Simulation summary

Formula & Case & Functional & Remark & Energy to desorb the etch product [eV] \\
\hline
MnCl2(10-14) surface & reaction Mn(NMe2)2* → Mn vacancy + Mn(NMe2)2(g) at a top Mn atom (originally bonded to 5 Cl), 1.58 nm² supercell & rev-vdW-DF2//r²SCAN+rVV10 & not checked against measurements & 2.74 \\
LiF(100) surface & reaction Li(OiPr)* → Li vacancy + Li(OiPr)(g) at a top Li atom (originally bonded to 5 F), 1.18 nm² supercell & rev-vdW-DF2//r²SCAN+rVV10 & not checked against measurements & 3.44 \\